According to r2SCAN+rVV10, Ti(NMe2)4 adsorbed on fluorinated anatase TiO2(101), with 5.2 terminal F and 5.2 bridging F per nm² (coverage 0.86 per nm², intact) (remark: the gap nearly closes, so it's sensitive to the cell and method) has a nonlocal dispersion term of the adsorption energy of -0.69 eV.
At the binary-encounter-Bethe (BEB) theory on G0W0 levels//ωB97X-D3(BJ) level, gaseous SiHFCl2 (name: dichlorofluorosilane) (remark: not checked against measurements) shows an electron-impact ionization rate coefficient (Maxwellian electrons, kT = 2 eV) of 1e-16 m³/s, an electron-impact ionization rate coefficient (Maxwellian electrons, kT = 3 eV) of 1.2e-15 m³/s, an electron-impact ionization rate coefficient (Maxwellian electrons, kT = 5 eV) of 1e-14 m³/s and an electron-impact ionization rate coefficient (Maxwellian electrons, kT = 10 eV) of 6.3e-14 m³/s.